{"compound": "a-In–Ga–Zn–O with cation ratio In:Ga:Zn = 4:1:1", "system": "O atom (bonded to 4 In; 3.50 Å from the defect) at interstitial H (charge -1; as H on metal; nearest metals Ga at 1.6 Å, In at 2.0 Å, In at 3.1 Å, In at 3.3 Å and In at 3.4 Å)", "method": "HSE06 on r²SCAN geometries", "remark": "such values missed their lab check; a learned potential made the glass; usually not the lowest form at this charge; includes a lasting rearrangement of the glass; the sign means little, as η is near 1", "¹⁷O quadrupolar coupling constant C_Q [MHz]": 2.31}